Simulation summary

Compound	Symmetry	Functional	net magnetic moment μ [Bohr magnetons per atom]
monoclinic Ba3 O14	C2/m	r²SCAN+rVV10	0.00